Calculated properties

NbLiSO in Pmm2, #25, neutral V_Li defect, 32-atom cell by PBE → DOS within ~0.4 eV of E_F 0.359 states/eV per atom
γ-GaSe, two-dimensional crystal, 2 layers by PBE+D3(BJ) → CBM depth below vacuum 3.97 eV [experiment: GaSe (phase not stated): electron affinity = 3.35 eV]
body-centered cubic Mo(110) slab, 17.9 Å film by PBE → mean nearest-neighbour distance 2.692 Å, geometric slab thickness excluding atomic radii 15.46 Å, separation of the closest pair of atoms 2.650 Å
NbTiP2(100) slab in Imm2, #44, 8.3 Å film by rev-vdW-DF2 → DOS within ~0.2 eV of E_F 0.907 states/eV per atom